Calculated properties

* rhombohedral Sc3GaO6 (space group R32, no. 155), R32 order with 50% unlike pairs: PBE formation energy per atom -3.1 eV atom⁻¹
* Mg2Co3Pt3C2 (space group P-4m2): MACE-MPA-0 (machine-learned potential) formation energy per atom -0.1 eV atom⁻¹
* orthorhombic Li3NbO4 (space group Pnma, no. 62): PBEsol formation energy per atom -2.5 eV atom⁻¹
* Tl2PbSnICl5 (space group Pmmm): LDA (remark: doubtful: it includes the strain energy of another functional's geometry) formation energy per atom -0.9 eV atom⁻¹
* tetragonal WReO6 (space group P4/mmm, no. 123): PBE (remark: doubtful) formation energy per atom -1.9 eV atom⁻¹
* cubic GaBi (space group Pm-3m, no. 221): r2SCAN (remark: doubtful: it includes the strain energy of another functional's geometry) formation energy per atom 0.2 eV atom⁻¹
* PbZrO3 (space group P4mm): r2SCAN (remark: doubtful: it includes the strain energy of another functional's geometry) formation energy per atom -2.8 eV atom⁻¹
* cubic Cs3LuBr6 (space group Fm-3m, no. 225): PBEsol formation energy per atom -1.9 eV atom⁻¹
* orthorhombic NaLiCu2O2 (space group Immm, no. 71): PBE (remark: doubtful: the cell isn't fully relaxed) formation energy per atom -1.0 eV atom⁻¹
* Ni6PSn2 (space group P-62m): LDA formation energy per atom -0.4 eV atom⁻¹
* monoclinic PtMoSe2Te2 (space group Pm, no. 6): TPSS (remark: doubtful: it includes the strain energy of another functional's geometry) formation energy per atom -0.2 eV atom⁻¹
* monoclinic ScSb3Se3Te3 (space group Cm, no. 8): PET-MAD-S 1.6 (machine-learned potential) (remark: doubtful: it includes the strain energy of another functional's geometry) formation energy per atom -0.5 eV atom⁻¹